Simulation summary

Compound, Symmetry, Case, expt., Theory, Remark, Result
Cu3AuSr4, "Pmm2, #25", -, -, DFT-r2SCAN, -, formation energy -0.24 eV per atom
Co5Cu3, R-3m, +1.5% biaxial strain in the (0001) plane, -, DFT-PBEsol, -, calculated band gap 0.00 eV
WC-type vanadium(IV) carbide, -, -, "VC (NaCl type, Fm-3m): band gap = 0 eV (a metal, no gap)", DFT-HSE06, -, calculated band gap 0.00 eV
ZnHgMg2Te4, "Pm, #6", -, -, SevenNet-l3i5 (machine-learned potential), -, volume 33.9 Å³ per atom
IrCeCa2, "Cmcm, #63", -, -, HSE03, -, net magnetic moment 0.26 μB per atom
Y4BSeS2, "P2/m, #10", -, -, DFT-HSE06, -, density of states within about 0.4 eV of the Fermi level 0.233 states/eV per atom
Al3AgNi, "Cm, #8", -, -, DFT (LDA), doubtful: it includes the strain energy of another functional's geometry, formation energy -0.24 eV per atom
NiCo3Lu2Si4, "I212121, #24", -, -, PET-OMat-S (machine-learned potential), -, shear modulus (Hill average) 83.55 GPa; Young's modulus (Hill average) 210.6 GPa; highest zone-centre vibration of the computed cell 436.1 cm⁻¹; energy relative to the C222 order 1.066 meV/atom; Poisson's ratio (Hill average) 0.260; longitudinal speed of sound in a polycrystal 5.637 km/s
Y2CuAgSe4, Pm, +1.2% biaxial strain in the (001) plane, -, DFT-HSE06, -, calculated smallest direct gap 2.356 eV
ScAg2O4, I41/a, -1.5% uniaxial strain along [001], -, DFT-PBEsol, "doubtful: the average over energy may be far from the value at the Fermi level itself, and can even change the other way", density of states within about 0.4 eV of the Fermi level 0.499 states/eV per atom
ZrMoSi, P-62m, -, -, DFT (LDA), -, calculated band gap 0.00 eV
FeMnNi2, "Pmmm, #47", -, -, mBEEF, -, net magnetic moment 1.90 μB per atom
CsAuHgO2, Cmme, -, -, DFT-PBEsol, -, mean electron effective mass 1.35 electron masses
TlNi2Se2, "I4/mmm, #139", -, -, AM05, -, density of states within about 0.2 eV of the Fermi level 0.977 states/eV per atom
Pt3W, "Pm-3n, #223", -, -, DFT-HSE06, -, formation energy -0.19 eV per atom
Zn2Be2MgS5, "R3m, #160", -, -, DFT-r2SCAN, -, formation energy -1.14 eV per atom
ZrSrTeO6, "P312, #149", at 9 GPa, -, DFT-PBEsol, -, volume 13.5 Å³ per atom
CoNi4Cu3, Cmm2, -, -, PET-OMat-S (machine-learned potential), -, volume 11.1 Å³ per atom
CoSr2B2O6, "C2/m, #12", "under biaxial strain of +3% in the (001) plane, other dimensions fixed", -, DFT-PBEsol, -, "density of states within about 0.4 eV of the Fermi level 0.355 states/eV per atom; spin polarisation near the Fermi level -98.62 %; largest spin moment on one atom 2.584 μB; energy relative to the unstrained cell 21.87 meV/atom; mean in-plane stress, positive in tension 8.049 GPa"
BiPd5, "Cmme, #67", "under uniaxial strain of +2.25% in the [100] direction, other dimensions fixed", -, r2SCAN+SOC, -, density of states within about 0.4 eV of the Fermi level 0.730 states/eV per atom
ZrTiSe6, P-1, on the lattice of ZrTiTe6, -, HISS, -, calculated band gap 1.91 eV
VTaGe, "I4/mmm, #139", -, -, OFR2, doubtful: it includes the strain energy of another functional's geometry, formation energy -0.38 eV per atom
Pd4CoFe5, "Cmmm, #65", -, -, DFT (LDA), -, net magnetic moment 1.68 μB per atom
BaHfV2O8, P-3m1, -, -, DFT-PBEsol, -, shear modulus (Hill average) 28.35 GPa; Young's modulus (Hill average) 74.98 GPa; elastic constant C11 131.6 GPa; elastic constant C12 68.01 GPa; elastic constant C13 37.76 GPa